{"compound": "Sc4Co3RuC8", "space_group": "#121", "method": "SevenNet-0 (machine-learned potential)", "polycrystalline transverse sound velocity [km/s]": 3.362, "elastic-constant Debye temperature TD [K]": 512.8}
{"compound": "MgHgZn2TeSe3", "space_group": "#1", "method": "r²SCAN", "polycrystalline transverse sound velocity [km/s]": 1.915, "elastic-constant Debye temperature TD [K]": 214.0}
{"compound": "Lu3In3Te2Se4", "space_group": "P1", "method": "PET-OMAD-S (machine-learned potential)", "polycrystalline transverse sound velocity [km/s]": 1.406, "elastic-constant Debye temperature TD [K]": 153.5}
{"compound": "BaCa2Zn11", "space_group": "Immm", "method": "r²SCAN", "polycrystalline transverse sound velocity [km/s]": 2.121, "elastic-constant Debye temperature TD [K]": 264.8}
{"compound": "Y4Se3STe2", "space_group": "#5", "method": "PET-OMAD-S (machine-learned potential)", "polycrystalline transverse sound velocity [km/s]": 2.199, "elastic-constant Debye temperature TD [K]": 233.5}
{"compound": "Zr2Ti2CuAg", "space_group": "#99", "method": "PBEsol", "polycrystalline transverse sound velocity [km/s]": 2.495, "elastic-constant Debye temperature TD [K]": 320.1}
{"compound": "CoIrCu4In6", "space_group": "C2/m", "method": "PBEsol", "polycrystalline transverse sound velocity [km/s]": 1.631, "elastic-constant Debye temperature TD [K]": 218.0}
{"compound": "TaNb3N4O4", "space_group": "#5", "method": "r²SCAN", "polycrystalline transverse sound velocity [km/s]": 3.298, "elastic-constant Debye temperature TD [K]": 467.9}